At the PET-OMat-S (machine-learned potential) level, a (11-20)-oriented surface of Cu3Ni (R-3m) (3.7 Å film) shows a surface energy σ of 1.93 J m⁻².

At the MS1 level, the (110) surface of In4PAs3 (Pmn21) (8.3 Å film) (remark: doubtful: it includes the strain energy of another functional's geometry) shows a surface energy σ of 0.70 J m⁻².

According to PBEsol, a (010)-oriented surface of Co2Cr (Cmcm) (19.1 Å film) has a surface energy σ of 3.46 J m⁻².

At the HSE06 level, the (11-20) surface of SrPdF6 (R-3m) (7.3 Å film) shows a surface energy σ of 0.15 J m⁻².

According to r2SCAN, a (10-10)-oriented surface of IrHfGe (P6_3mc) (11.0 Å film) (remark: doubtful: the cells may differ in a second way, such as a distortion that only some of them made, so their differences needn't come from the stated change) has a surface energy σ of 1.95 J m⁻².

At the r2SCAN level, the (100) surface of WP2 (C2/m) (11.1 Å film) shows a surface energy σ of 1.64 J m⁻².

At the PBEsol level, a (110)-oriented surface of ZnBa2 (I4/mmm) (14.3 Å film) shows a surface energy σ of 0.44 J m⁻².

According to r2SCAN, a (110)-oriented surface of RuCrNb2N2 (P4mm) (8.5 Å film) has a surface energy σ of 2.01 J m⁻².